Computed values

formula; space group; system; theory; remark; result
trigonal Cu2HfP2; P-3m1; (10-11) surface, 8.6 Å thick layer; r2SCAN; -; work function φ 5.34 eV
HfTa2Mn3; P4/mmm; (110) surface, 8.6 Å film; HSE06; doubtful; density of states N(E) averaged over approximately E_F ± 0.2 eV 0.370 states/eV per atom
tetragonal Hf3Te2; I4/mmm; substitutional titanium on the hafnium site (10-fold site), dopant: Ti, 6.67%; r2SCAN+D3(BJ); -; "cell parameter a 3.677 angstrom; unit-cell edge length c 18.11 angstrom; ⟨d_NN⟩ (dopant site, 10-fold coordination) 3.055 angstrom; ΔV_atom/V_atom -0.818 %"
Hf6FeSe2; P31m; P substituting for Se, 1 in 6; PBEsol+DMFT; -; "largest lasting magnetic moment of any d shell in the paramagnetic regime 0.199 μ_B; largest instantaneous d-shell magnetic moment 1.739 μ_B"
monoclinic Sc6PTe3Se2; C2/m; substitutional molybdenum on the scandium site (site 2 of 2), on 1 of 18 sublattice sites; PBEsol; -; density of states N(E) averaged over approximately E_F ± 0.4 eV 0.501 states/eV per atom
HfZrMo; -; (100)-oriented film, thickness ~8 Å, Nb replacing the outermost Zr atoms; HISS; -; calculated VBM–CBM gap 0.00 eV
Fe8Al; I4/mmm; Pt substituting for Fe (next to 1 Al and 13 Fe), 1 in 24; PBEsol+DMFT; -; "largest lasting magnetic moment of any d shell in the paramagnetic regime 2.140 μ_B; largest instantaneous d-shell magnetic moment 2.521 μ_B"
tetragonal Fr2TaOCl5; I4mm; -; SOGGA; -; calculated VBM–CBM gap 2.78 eV